DFT results

Task: estimate the DFT (PBEsol) result for Ni4In5Ga3 (P-43m).
Answer: volume 17.6 Å³/atom

Task: estimate the r2SCAN+D3(BJ) result for SrGa2Al2 (Imm2).
Answer: density of states within about 0.2 eV of the Fermi level 0.195 states/eV per atom